First-principles data

compound; space group; method; remark; maximum local magnetic moment [μB]; magnetisation μ0M [T]; abs((N_↑ − N_↓)/(N_↑ + N_↓)) at EF [%]; energy gain of the FM state over the most stable alternative spin configuration [meV per magnetic atom]
V2ThO6; Cmmm, #65; DFT (r2SCAN); the magnetic order is undecided; 0.81; 0.21; 100; 0.0